DFT results

* DyMnO3 [P63cm]: r2SCAN+U formation enthalpy -3.1 eV atom⁻¹
* Cu2Si2As3P [Cmm2]: DFT-r2SCAN formation enthalpy -0.1 eV atom⁻¹
* K4Hf2(O2)F10 [C2/m]: r2SCAN+rVV10 formation enthalpy -3.3 eV atom⁻¹
* MgWO4 [F-43m]: r2SCAN+U formation enthalpy -2.5 eV atom⁻¹; vs experiment: MgWO4 (P2/c): formation enthalpy = -366.3 kcal/mol (298 K)
* ScTiN2 [P4/mmm]: DFT-r2SCAN formation enthalpy -2.0 eV atom⁻¹
* Al3Ge2Sb3 [R3m]: DFT-r2SCAN formation enthalpy -0.1 eV atom⁻¹
* SrThV2O6 [P21/m]: r2SCAN+U formation enthalpy -3.2 eV atom⁻¹
* mercury telluride [Pnnm]: r2SCAN+rVV10 formation enthalpy -0.2 eV atom⁻¹; vs experiment: HgTe (F-43m): formation enthalpy = -33.89 kJ/mol
* CsVW2N6 [I41/a]: DFT-r2SCAN formation enthalpy -0.6 eV atom⁻¹
* Ti7GaC8 [Fm-3m]: DFT-r2SCAN formation enthalpy -0.6 eV atom⁻¹
* La2NiOs3 [R-3m]: DFT-r2SCAN formation enthalpy -0.2 eV atom⁻¹
* ThIrPd2 [P4/mmm]: DFT-PBEsol formation enthalpy -0.8 eV atom⁻¹
* BaLaTi2O5N [Pmc21]: DFT-r2SCAN formation enthalpy -3.2 eV atom⁻¹
* Ti2VO6 [P42/m]: r2SCANh formation enthalpy -3.1 eV atom⁻¹
* BaNi2F6 [P4/m]: r2SCAN+U formation enthalpy -2.9 eV atom⁻¹
* MgPd3O7 [R-3]: DFT-r2SCAN formation enthalpy -0.9 eV atom⁻¹